DFT results

compound; case; functional; shortest distance from Co to a coordinated carboxyl O atom [Å]; longest Co–O coordination bond length to a carboxyl donor atom [Å]; shortest Co–OH2 bond length [Å]; maximum Co–O(water) bond length [Å]
aqueous [Co(C2H3O2)2(H2O)4]⁺ ion; "octahedral, singlet, ligand bound by 2 carboxyl O; ligand, in any protonation state: acetate"; B3LYP-D4/C-PCM with no outer waters; 1.886; 1.897; 1.905; 1.957